First-principles data

Q: What does hybrid DFT (HSE06) give for natroxalate (Na2C2O4)?
A: The computed VBM–CBM gap is 5.14 eV.

Task: estimate the r2SCAN+rVV10 result for HgReO4 in No. 166.
Answer: computed VBM–CBM gap 3.76 eV

Q: What does hybrid DFT (HSE06) give for Na5(C2)(CN)(CN2) in No. 44?
A: The computed Eg (direct) is 4.85 eV.

Q: What does DFT (r2SCAN) give for ScMgPtAu in No. 216?
A: The V/N is 17.5 Å³/atom.